Computed values

ωB97M-V//ωB97X-D3(BJ) gives the ligand redistribution TiCl4(g) + Al(C2H5)3(g) → Ti(C2H5)Cl3(g) + Al(C2H5)2Cl(g) (remark: not checked against measurements) a H(TS) − ΣH(isolated starting reactants) at 298 K for step 2 of 2 on the singlet path of -36.8 kJ mol⁻¹.
r²SCAN+rVV10 predicts that a surface Ru atom (bonded to H and 9 Ru; 1.2 Å below the adsorbate-free surface's top heavy atom; one of 2 alike) beside reacted SiH4 (split into SiH2 (on Ru) and 2 × H (on Ru)) on Ru(0001) with one hcp-bound O atom per four top-layer Ru atoms (2×2 periodicity) (coverage 0.99 per nm²) (remark: other products may be lower) has a length of the Ru–H bond of 1.90 Å, a shortest Ru-Ru bond distance of 2.56 Å and a d_max(Ru–Ru) of 2.72 Å.
HSE06 on r²SCAN geometries gives an In atom (bonded to 6 O at 2.08 to 2.32 Å) in In-Ga-Zn oxide (amorphous, 2:1:3 metal atomic ratio) (defect-free, quenched sample 2) (remark: such values missed their lab check, which had only other elements; a learned potential made the glass) a ¹¹⁵In quadrupolar coupling constant C_Q of 207 MHz.
r2SCAN gives an O atom (bonded to 3 Ga; 3.15 Å from the defect) at interstitial H (charge -1; as a hydroxyl; nearest metals Ga at 2.5 Å, Ga at 2.5 Å, Ga at 2.8 Å, Ga at 3.0 Å and Ga at 3.0 Å) in amorphous form of Ga2O3 (remark: such values missed their lab check; a learned potential made the glass; metals trap two of the electrons, and in HSE06 such forms are almost never as stable as charge +1; includes a lasting rearrangement of the glass) a ¹⁷O quadrupolar coupling constant C_Q of 5.56 MHz and a quadrupole asymmetry parameter η of 0.35.
r²SCAN+rVV10 gives the reaction OH(surface) + HCl(g) → Cl(surface) + H2O(g) on Cl-substituted hydroxylated α-Al2O3(0001), initially 15.3 bridging OH per nm², with 5.1 per nm² of them replaced by Cl (1.37 nm² cell) (remark: not checked against measurements; a rebuilt layer, which a real surface needn't reach) an average reaction energy from zero to this coverage of 0.37 eV and an average ΔE of reaction over the coverage range from 0.7 per nm² to the present coverage of 0.37 eV.
HSE06 ΔSCF on r²SCAN geometries predicts that the O atom (of those within 4 Å) whose 1s level changes most at interstitial H (charge -1) in In-Ga-Zn oxide (amorphous, 1:2:1 metal atomic ratio) (remark: not checked against measurements; a learned potential made the glass; most sites include a lasting rearrangement of the glass; most sites probably have a lower form) has a 1σ of the O 1s CLS (N = 15 sites) of 0.41 eV.
B2GP-PLYP-D3(BJ)//ωB97X-D3(BJ) predicts that the gas-phase dissociation TiCp(NMe2) → TiCp + NMe2 (remark: not checked against measurements; a ground state's spin is unsure) has a BDE at 0 K of 3.70 eV.
harmonic transition-state theory on RPBE//rev-vdW-DF2 gives the decomposition of surface-bound CCHCH(O)CHC to surface-bound CCHCHCHC and oxygen adatom on Ir(111) a log10 of the rate constant of the forward reaction in s⁻¹ at 200 °C of 8.2, a log10 of the rate constant of the forward reaction in s⁻¹ at 300 °C of 9.2, a log10 of the rate constant of the forward reaction in s⁻¹ at 400 °C of 9.8 and a log10 k_b (s⁻¹ per site, unit coverages) at 300 °C of 1.0.